DFT results

According to r²SCAN, PdIn$_2$ in Fm$\bar{3}$m has a computed band gap of 0.00 eV.
At the r2SCAN+rVV10 level, C$_6$H$_3$O$_3$NI$_2$ in P$\bar{1}$ shows a computed band gap of 1.85 eV.
According to HSE06, RbNaScF$_5$ in C2/c has a computed band gap of 8.75 eV.
At the HSE06 level, bismuth oxyselenide in C2/c shows a computed band gap of 1.61 eV.
At the r2SCAN+rVV10 level, La$_6$AsTe$_5$ in C2/m shows a computed band gap of 0.00 eV.
At the HSE06 level, Ca$_3$Al$_2$Ge$_3$O$_{12}$ in Ia$\bar{3}$d shows a computed band gap of 5.68 eV. Experiment gives it an optical gap of 6.0 eV (garnet, approximate, absorption edge near 210 nm, diffuse reflectance).
According to r²SCAN, ThIn in Pbcm has a computed band gap of 0.00 eV.
According to HSE06, SrB2Se6 in Cmce has a computed band gap of 2.35 eV.
At the HSE06 level, CaEuReH6 in F-43m shows a computed band gap of 0.79 eV.
At the HSE06 level, MgMn5O7F in R3m shows a computed band gap of 2.42 eV.
At the r2SCAN+U+rVV10 level, Mn(OH)Br in C2/m shows a computed band gap of 3.53 eV.
According to HSE06, MgTeO3 in Pnma has a computed band gap of 4.66 eV.
According to HSE06, C$_{14}$H$_9$O$_{10}$S$_2$Yb in P$\bar{1}$ has a computed band gap of 3.31 eV.
At the HSE06 level, MgRhF$_6$ in R$\bar{3}$ shows a computed band gap of 2.19 eV.
At the HSE06 level, Rb$_2$KCu$_2$Br$_7$ in I4/mmm shows a computed band gap of 0.00 eV.
According to HSE06, SrZnCo(PO4)2 in P-1 has a computed band gap of 4.70 eV.
According to HSE06, KNd$_2$CuS$_4$ in Cmcm (remark: 4f levels left out) has a computed band gap of 1.80 eV.
At the HSE06 level, SrCaZnP$_2$ in Cmc2$_1$ shows a computed band gap of 1.55 eV.
According to GW (G0W0 from r2SCAN), RbSH in P21/m has a computed band gap of 5.83 eV.
According to HSE06, LuCmTe$_3$ in Cmcm has a computed band gap of 0.54 eV.
At the r²SCAN level, Ni3Si in P63/mmc shows a computed band gap of 0.00 eV. Measurements on Ni3Si (Pm-3m) find a band gap of 0 eV (metallic, no gap).
According to HSE06, Rb2HgPb in Cmcm has a computed band gap of 0.47 eV.
According to r²SCAN, HfCo2SiB in I4mm has a computed band gap of 0.00 eV.
At the HSE06 level, scheelite zirconium germanate shows a computed band gap of 5.78 eV.
According to r²SCAN, Sc$_6$As$_5$P in C2/m has a computed band gap of 0.00 eV.
According to HSE06, LuVO4 in P4/nbm has a computed band gap of 3.66 eV. In experiments on LuVO4 (I41/amd), the band gap is 3.8 eV (single crystal).
According to HSE06, Cs$_2$TlSb in P2$_1$/m has a computed band gap of 0.83 eV.
According to HSE06, Sr$_2$Cu$_3$O$_4$Br$_2$ in I4/mmm has a computed band gap of 2.39 eV.
At the HSE06 level, Ag$_2$MgCl$_6$ in P2$_1$/c shows a computed band gap of 1.38 eV.
At the HSE06 level, CmTaO4 in C2/c shows a computed band gap of 5.42 eV.
According to HSE06, C$_8$H$_6$N$_4$ in P$\bar{1}$ has a computed band gap of 4.21 eV.
According to HSE06, Rb2Mg3HgF12 in R-3m has a computed band gap of 1.69 eV.